Calculated properties

tetragonal ZnLa₆SiC₂ (P4/mmm) | GGA-PBEsol | density 6.010 g/cm^3 | ⟨dNN⟩ 2.748 angstrom | unit-cell parameter a 5.081 angstrom | c-axis lattice parameter 10.18 angstrom | ⟨d⟩ from the Si site to its 12 NNs 3.569 angstrom
cubic CuNa₃Cl₄ (P4̄3m) | GGA-PBE | density 2.083 g/cm^3 | ⟨dNN⟩ 2.496 angstrom | unit-cell parameter a 6.025 angstrom | mean first-shell distance at the Cl site 2.377 angstrom
tetragonal NbTiO₄ (I4̄m2) | GGA-PBE | density 4.511 g/cm^3 | ⟨dNN⟩ 2.006 angstrom | unit-cell parameter a 3.925 angstrom | c-axis lattice parameter 9.788 angstrom | minimum Nb–neighbor distance d_min 2.005 angstrom
MoZrCrN3 (P3m1) | GGA-PBE (remark: not the ground state) | density 7.502 g/cm^3 | ⟨dNN⟩ 2.135 angstrom | unit-cell parameter a 3.121 angstrom | c-axis lattice parameter 7.379 angstrom | ⟨d⟩ from the Mo site to its 6 NNs 2.203 angstrom
SrCaAl2O6 (P4/mmm) | GGA-PBE | density 4.211 g/cm^3 | ⟨dNN⟩ 2.054 angstrom | unit-cell parameter a 5.373 angstrom | c-axis lattice parameter 3.792 angstrom | ⟨d⟩ from the Al site to its 6 NNs 1.899 angstrom
cubic ZrHfSrBaO₆ (F4̄3m), biaxial ε∥ = +1%, (001) plane | r²SCAN | density 6.722 g/cm^3 | ⟨dNN⟩ 2.250 angstrom | distance from strontium to the closest atom in its first coordination shell 2.948 angstrom | maximum distance from Sr to its first-shell neighbors 2.969 angstrom | ε⊥ (normal to the (001) plane) -0.473 %
InAlTe3 (P63/mmc) | GGA-PBE | density 5.387 g/cm^3 | ⟨dNN⟩ 2.816 angstrom | unit-cell parameter a 4.601 angstrom | c-axis lattice parameter 17.64 angstrom | mean first-shell distance at the Te site 2.924 angstrom
tetragonal MnCoNa₂O₄ (I4̄m2) | GGA-PBEsol | density 4.809 g/cm^3 | ⟨dNN⟩ 1.936 angstrom | unit-cell parameter a 4.244 angstrom | c-axis lattice parameter 8.583 angstrom | ⟨d⟩ from the Na site to its 6 NNs 2.235 angstrom
rock-salt TiN (Fm-3m), -1.5% biaxial strain in the (110) plane | GGA-PBE | density 5.471 g/cm^3 | ⟨dNN⟩ 2.093 angstrom | distance from nitrogen to the closest atom in its first coordination shell 2.093 angstrom | maximum distance from N to its first-shell neighbors 2.118 angstrom | ε⊥ (normal to the (110) plane) 0.909 % [experiment: unstrained TiN (Fm-3m): density = 5.43 g/cm³ (theoretical density)]
BaSrHf2O6 (Fm-3m), +3% biaxial strain in the (001) plane | GGA-PBEsol | density 7.600 g/cm^3 | ⟨dNN⟩ 2.259 angstrom | distance from strontium to the closest atom in its first coordination shell 2.950 angstrom | maximum distance from Sr to its first-shell neighbors 3.011 angstrom | ε⊥ (normal to the (001) plane) -1.227 %
cubic MnHf (Pm3̄m) | GGA-PBEsol | density 12.59 g/cm^3 | ⟨dNN⟩ 2.714 angstrom | unit-cell parameter a 3.134 angstrom | ⟨d⟩ from the Mn site to its 8 NNs 2.714 angstrom
trigonal Ge₂V₂Te₅ (P3̄m1), 43% unlike-species pairs, P3̄m1 ordering | rVV10 | density 5.949 g/cm^3 | ⟨dNN⟩ 2.825 angstrom | unit-cell parameter a 4.066 angstrom | c-axis lattice parameter 34.51 angstrom
orthorhombic AgNb (Cmme) | GGA-PBEsol | density 9.814 g/cm^3 | ⟨dNN⟩ 2.764 angstrom | unit-cell parameter a 3.435 angstrom | length of lattice vector b 4.331 angstrom | c-axis lattice parameter 9.133 angstrom | ⟨d⟩ from the Nb site to its 14 NNs 2.996 angstrom
hexagonal ZrWS₂Te₂ (P6̄m2) | rVV10 | density 7.040 g/cm^3 | ⟨dNN⟩ 2.726 angstrom | unit-cell parameter a 3.376 angstrom | c-axis lattice parameter 14.20 angstrom | ⟨d⟩ from the Zr site to its 6 NNs 2.973 angstrom
monoclinic PtZrSe₄ (C2/m) | PBE+D3(BJ) | density 7.372 g/cm^3 | ⟨dNN⟩ 2.583 angstrom | unit-cell parameter a 13.19 angstrom | length of lattice vector b 3.723 angstrom | c-axis lattice parameter 6.061 angstrom | angle between the a and c axes of the conventional cell 114.2 degrees
tetragonal CoPdCaSb₂ (P4̄m2) | GGA-PBE | density 6.724 g/cm^3 | ⟨dNN⟩ 2.774 angstrom | unit-cell parameter a 4.474 angstrom | c-axis lattice parameter 11.08 angstrom | ⟨d⟩ from the Sb site to its 5 NNs 2.658 angstrom
layered hexagonal aluminium nitride | GGA-PBEsol | density 3.487 g/cm^3 | ⟨dNN⟩ 1.907 angstrom | unit-cell parameter a 3.303 angstrom | c-axis lattice parameter 4.131 angstrom | minimum Al–neighbor distance d_min 1.907 angstrom [experiment: AlN (P63mc): density = 3.3 g/cm³ (ceramic, 99% purity)]
rhombohedral CuCNO (R3m) | GGA-PBEsol | density 3.681 g/cm^3 | ⟨dNN⟩ 1.350 angstrom | unit-cell parameter a 3.174 angstrom | c-axis lattice parameter 16.37 angstrom | mean first-shell distance at the O site 1.260 angstrom
tetragonal InAuMn₆C₂ (P4/mmm) | GGA-PBE | density 8.941 g/cm^3 | ⟨dNN⟩ 2.133 angstrom | unit-cell parameter a 3.973 angstrom | c-axis lattice parameter 7.829 angstrom | ⟨d⟩ from the In site to its 12 NNs 2.787 angstrom
NiBN2 (P-6m2) | rVV10 | density 3.469 g/cm^3 | ⟨dNN⟩ 1.648 angstrom | unit-cell parameter a 2.855 angstrom | ⟨d⟩ from the Ni site to its 3 NNs 1.648 angstrom
trigonal Zr₃Sr₂BaO₉ (P3̄m1) | GGA-PBEsol | density 5.666 g/cm^3 | ⟨dNN⟩ 2.232 angstrom | unit-cell parameter a 5.866 angstrom | c-axis lattice parameter 7.182 angstrom | ⟨d⟩ from the Zr site to its 6 NNs 2.074 angstrom
monoclinic HgAgAsO₃ (Cc) | r²SCAN | density 7.906 g/cm^3 | ⟨dNN⟩ 1.922 angstrom | unit-cell parameter a 5.537 angstrom | length of lattice vector b 10.40 angstrom | c-axis lattice parameter 6.585 angstrom | angle between the a and c axes of the conventional cell 107.1 degrees
tetragonal ZrRuSr₂O₆ (P4/mmm) | GGA-PBE | density 5.679 g/cm^3 | ⟨dNN⟩ 2.176 angstrom | unit-cell parameter a 4.083 angstrom | c-axis lattice parameter 8.132 angstrom | ⟨d⟩ from the Zr site to its 6 NNs 2.058 angstrom
tetragonal Hg₅SSe₄ (I4̄m2) | GGA-PBEsol | density 7.928 g/cm^3 | ⟨dNN⟩ 2.630 angstrom | unit-cell parameter a 4.316 angstrom | c-axis lattice parameter 30.37 angstrom | ⟨d⟩ from the Hg site to its 4 NNs 2.639 angstrom